First-principles data

compound	space group	system	functional	remark	result
reaction Al(CH3)3* → Al(CH3)2* + CH3* on Al/Ni-terminated NiAl(110) precovered with 7.5 CH3 per nm²	-	simulation cell of 0.94 nm² in the surface plane	optB88-vdW//rev-vdW-DF2	the same calculation in rev-vdW-DF2 missed its lab check on clean surfaces' barriers; the barrier may be too high, as the path starts above the reactants' lowest state; the saddle has no imaginary mode on a rigid slab; it binds differently on the clean surface	ΔE_a,app (covered − clean), with gas-phase reference states 1.25 eV
the gas-phase dissociative ionization e⁻ + BMe2(OH) → BMe2⁺ + OH + 2 e⁻	-	-	r2SCAN-D4//ωB97X-D3(BJ)	not checked against measurements	0 K thermochemical threshold energy 12.22 eV
initially bare AlN(10-10), after adsorbing 2.2 HF per nm²	-	0.93 nm² cell	HSE06//r2SCAN+rVV10	-	highest occupied state of the slab's upper half relative to the vacuum level -7.17 eV; LUMO level of the upper half of the slab relative to vacuum -2.68 eV
hexagonal 4H-YScO₃	-	stress σ = 0	HSE06 on r2SCAN+rVV10 geometries	not checked against measurements; the 4H hexagonal cell is probably only metastable; the 4H hexagonal cell's phonons weren't tested	energy relative to perovskite 393.7 meV per formula unit
polycrystalline fcc Au interconnect line with 1 nm of nonconducting liner	-	aspect ratio of 2, T = 295 K, totally diffuse walls, grain length matching line width	r2SCAN + a Boltzmann-Landauer line model	not checked against measurements; some of the line model's inputs missed their lab checks; the functionals differ widely on the bulk resistivity; the grain boundaries' resistance may not be converged; the grain boundaries' resistance may depend on the cell	unit-length resistance of the line at a trench width of 8 nm 1810 Ω/μm; unit-length resistance of the line at a trench width of 10 nm 858 Ω/μm; unit-length resistance of the line at a trench width of 15 nm 244 Ω/μm; unit-length resistance of the line at a trench width of 20 nm 106 Ω/μm; unit-length resistance of the line at a trench width of 50 nm 9.48 Ω/μm; unit-length resistance of the line at a trench width of 12 nm 481 Ω/μm
clean tungsten (110) surface	-	reaction phenol → C6H5O* + H* (by C-H scission), lateral cell area: 1.13 nm²	rev-vdW-DF2//r2SCAN+rVV10	r2SCAN+rVV10 missed its lab check on barriers	ΔE‡ (from the adsorbed state) 0.87 eV; transition-state level, with the zero of energy at the separated reactants -1.80 eV
PhSH adsorbed on amorphous SiO2 with 2.1 OSiMe3 and 2.1 OH per nm²	-	molecularly adsorbed at 0.69 per nm²	HSE06-D3//r2SCAN+rVV10	not checked against measurements; one small patch, and a learned potential made the glass	electronic adsorption energy ΔE_ads, exothermic negative -0.73 eV
hcp Co	P63/mmc	Cu on Co's site	DFT (PBEsol)	the same calculation in RPBE missed its lab check	lowest principal value of the force dipole tensor (positive when it dilates the crystal) 1.3 eV; intermediate principal elastic dipole component (sign convention: positive = expansive) 1.3 eV; maximum eigenvalue of the elastic dipole tensor P_ij (positive = expansive) 1.4 eV
amorphous HfSiO4	-	reaction Hf-O + H2 → Hf-H + H-O of one molecule with one Hf-O bond, at one 2.24 Å bond picked as typical, with the attacked Hf bonded to 6 O, and the leaving O to 1 Si and 2 Hf at angles of 104° and 127° to the bond	rev-vdW-DF2 on r2SCAN+rVV10 geometries	not checked against measurements; a learned potential made the glass; the search is unsure in glasses with a metal	pre-reaction complex (PRC) formation energy from the free gas molecule and the empty glass host -0.03 eV
amorphous Si₃N₄, surface groups: 4.3 NH₂/nm² + 4.3 NH/nm²	-	reaction N-H* + MoCl5 → N-MoCl4* + HCl at a full inhibitor layer of methanesulfonic acid (bound by MeSO3H + NH2* → CH3SO3* + NH3; 3.4 per nm²), lateral cell area: 1.16 nm²	r2SCAN+rVV10	an unconfirmed saddle; one patch of a glass that a learned potential made; the slab has a lower form	d_TS(Mo–N), reacting atoms 2.12 Å; d_TS(N–H), reacting atoms 1.31 Å; d_TS(Mo–Cl), reacting atoms 3.50 Å; d_TS(H–Cl), reacting atoms 1.57 Å
reaction Ti(CH3CH(CH3)OH)(CH3CH(CH3)O)(NH2)* → Ti(CH3CH(CH3)O)(NH2)* + CH3CH(CH3)OH* on N/Ti-terminated TiN(100)	-	-	rev-vdW-DF2	this method missed its lab check	intrinsic activation energy of the surface step, from the adsorbed reactant 0.33 eV
iPrOH adsorbed on bare Cu(111)	-	molecularly adsorbed at 1.14 per nm²	vdW-DF2	the same calculation in r2SCAN+rVV10 missed its lab check	electronic adsorption energy ΔE_ads, exothermic negative -0.43 eV
gas-phase dissociative ionization e⁻ + Y(OMe)2 → Y(OMe)⁺ + OCH3 + 2 e⁻	-	-	ωB97M-V//ωB97X-D3(BJ)	not checked against measurements	0 K thermochemical threshold energy 10.31 eV
the reaction TiBr4(g) + 13 AlH(CH3)2(g) → Al3Ti(s) + 6 Al(CH3)3(g) + 4 Al(CH3)2Br(g) + 13/2 H2(g)	-	-	ωB97M(2) with measured sublimation enthalpies and rev-vdW-DF2's formation energy of the solid	the same calculation in ωB97M-V missed its lab check	298 K reaction enthalpy -7.51 eV
fcc Ir	Fm-3m	-	RPBE	not checked against measurements	square of the Drude plasma energy, (ħω_p)² 106 eV²
hydrogen loss from adsorbed COOH (COOH* → CO₂* + H*) on the Ni/Si-terminated NiSi(010) slab with bulk axes b < a < c	-	-	r2SCAN+rVV10//rev-vdW-DF2	not checked against measurements	Δ_rE for separately adsorbed species -0.59 eV